Computed values

According to r2SCAN, Ba2Pt3O8 in R-3m has a vibrational Helmholtz free energy at 50 K of 64 meV per atom, a vibrational Helmholtz free energy at 100 K of 62 meV per atom, a vibrational Helmholtz free energy at 200 K of 51 meV per atom, a vibrational Helmholtz free energy at 298 K of 33 meV per atom, a vibrational Helmholtz free energy at 600 K of -59 meV per atom and a vibrational Helmholtz free energy at 1000 K of -237 meV per atom.
At the r2SCAN level, LiScPdGe in F-43m shows a vibrational Helmholtz free energy at 50 K of 39 meV per atom, a vibrational Helmholtz free energy at 100 K of 37 meV per atom, a vibrational Helmholtz free energy at 200 K of 21 meV per atom, a vibrational Helmholtz free energy at 298 K of -4 meV per atom, a vibrational Helmholtz free energy at 600 K of -123 meV per atom and a vibrational Helmholtz free energy at 1000 K of -339 meV per atom.
At the r²SCAN+U level, CoO in R-3m shows a vibrational Helmholtz free energy at 50 K of 55 meV per atom, a vibrational Helmholtz free energy at 100 K of 54 meV per atom, a vibrational Helmholtz free energy at 200 K of 45 meV per atom, a vibrational Helmholtz free energy at 298 K of 28 meV per atom, a vibrational Helmholtz free energy at 600 K of -64 meV per atom and a vibrational Helmholtz free energy at 1000 K of -243 meV per atom.
At the r2SCAN level, CsO3 in P2_1/c shows a vibrational Helmholtz free energy at 50 K of 52 meV per atom, a vibrational Helmholtz free energy at 100 K of 45 meV per atom, a vibrational Helmholtz free energy at 200 K of 20 meV per atom, a vibrational Helmholtz free energy at 298 K of -14 meV per atom, a vibrational Helmholtz free energy at 600 K of -156 meV per atom and a vibrational Helmholtz free energy at 1000 K of -399 meV per atom.
According to r2SCAN, SrPt2 in Fd-3m has a vibrational Helmholtz free energy at 50 K of 20 meV per atom, a vibrational Helmholtz free energy at 100 K of 13 meV per atom, a vibrational Helmholtz free energy at 200 K of -13 meV per atom, a vibrational Helmholtz free energy at 298 K of -52 meV per atom, a vibrational Helmholtz free energy at 600 K of -215 meV per atom and a vibrational Helmholtz free energy at 1000 K of -491 meV per atom.
According to r2SCAN, MgCdSi2As4 in I-4 has a vibrational Helmholtz free energy at 50 K of 39 meV per atom, a vibrational Helmholtz free energy at 100 K of 35 meV per atom, a vibrational Helmholtz free energy at 200 K of 18 meV per atom, a vibrational Helmholtz free energy at 298 K of -9 meV per atom, a vibrational Helmholtz free energy at 600 K of -133 meV per atom and a vibrational Helmholtz free energy at 1000 K of -357 meV per atom.
According to r²SCAN+rVV10, TlTbS2 in R-3m has a vibrational Helmholtz free energy at 50 K of 25 meV per atom, a vibrational Helmholtz free energy at 100 K of 19 meV per atom, a vibrational Helmholtz free energy at 200 K of -7 meV per atom, a vibrational Helmholtz free energy at 298 K of -43 meV per atom, a vibrational Helmholtz free energy at 600 K of -199 meV per atom and a vibrational Helmholtz free energy at 1000 K of -464 meV per atom.
According to r2SCAN, BaYAgS3 in Cmcm has a vibrational Helmholtz free energy at 50 K of 29 meV per atom, a vibrational Helmholtz free energy at 100 K of 24 meV per atom, a vibrational Helmholtz free energy at 200 K of 3 meV per atom, a vibrational Helmholtz free energy at 298 K of -29 meV per atom, a vibrational Helmholtz free energy at 600 K of -171 meV per atom and a vibrational Helmholtz free energy at 1000 K of -419 meV per atom.
At the r2SCAN level, Li5ReO6 in C2/m shows a vibrational Helmholtz free energy at 50 K of 74 meV per atom, a vibrational Helmholtz free energy at 100 K of 73 meV per atom, a vibrational Helmholtz free energy at 200 K of 67 meV per atom, a vibrational Helmholtz free energy at 298 K of 54 meV per atom, a vibrational Helmholtz free energy at 600 K of -19 meV per atom and a vibrational Helmholtz free energy at 1000 K of -171 meV per atom.
At the r2SCAN level, LiGdP4O12 in C2/c shows a vibrational Helmholtz free energy at 50 K of 98 meV per atom, a vibrational Helmholtz free energy at 100 K of 97 meV per atom, a vibrational Helmholtz free energy at 200 K of 89 meV per atom, a vibrational Helmholtz free energy at 298 K of 76 meV per atom, a vibrational Helmholtz free energy at 600 K of 6 meV per atom and a vibrational Helmholtz free energy at 1000 K of -137 meV per atom.
At the r2SCAN level, NbO2 in C2 shows a vibrational Helmholtz free energy at 50 K of 67 meV per atom, a vibrational Helmholtz free energy at 100 K of 65 meV per atom, a vibrational Helmholtz free energy at 200 K of 57 meV per atom, a vibrational Helmholtz free energy at 298 K of 40 meV per atom, a vibrational Helmholtz free energy at 600 K of -45 meV per atom and a vibrational Helmholtz free energy at 1000 K of -213 meV per atom.
According to r2SCAN, Li2TaO3 in C2/m has a vibrational Helmholtz free energy at 50 K of 66 meV per atom, a vibrational Helmholtz free energy at 100 K of 65 meV per atom, a vibrational Helmholtz free energy at 200 K of 57 meV per atom, a vibrational Helmholtz free energy at 298 K of 42 meV per atom, a vibrational Helmholtz free energy at 600 K of -41 meV per atom and a vibrational Helmholtz free energy at 1000 K of -206 meV per atom.
According to r2SCAN, LiLaO2 in P2_1/c has a vibrational Helmholtz free energy at 50 K of 56 meV per atom, a vibrational Helmholtz free energy at 100 K of 54 meV per atom, a vibrational Helmholtz free energy at 200 K of 44 meV per atom, a vibrational Helmholtz free energy at 298 K of 26 meV per atom, a vibrational Helmholtz free energy at 600 K of -68 meV per atom and a vibrational Helmholtz free energy at 1000 K of -250 meV per atom.
At the r2SCAN level, monoclinic CaC2-III shows a vibrational Helmholtz free energy at 50 K of 78 meV per atom, a vibrational Helmholtz free energy at 100 K of 76 meV per atom, a vibrational Helmholtz free energy at 200 K of 65 meV per atom, a vibrational Helmholtz free energy at 298 K of 46 meV per atom, a vibrational Helmholtz free energy at 600 K of -50 meV per atom and a vibrational Helmholtz free energy at 1000 K of -231 meV per atom.
According to r²SCAN+rVV10, RbDy2Cl7 in Pnma has a vibrational Helmholtz free energy at 50 K of 27 meV per atom, a vibrational Helmholtz free energy at 100 K of 21 meV per atom, a vibrational Helmholtz free energy at 200 K of -2 meV per atom, a vibrational Helmholtz free energy at 298 K of -36 meV per atom, a vibrational Helmholtz free energy at 600 K of -185 meV per atom and a vibrational Helmholtz free energy at 1000 K of -442 meV per atom.
At the r²SCAN+rVV10 level, AgIn4AlTe8 in P-42m shows a vibrational Helmholtz free energy at 50 K of 20 meV per atom, a vibrational Helmholtz free energy at 100 K of 12 meV per atom, a vibrational Helmholtz free energy at 200 K of -18 meV per atom, a vibrational Helmholtz free energy at 298 K of -60 meV per atom, a vibrational Helmholtz free energy at 600 K of -231 meV per atom and a vibrational Helmholtz free energy at 1000 K of -518 meV per atom.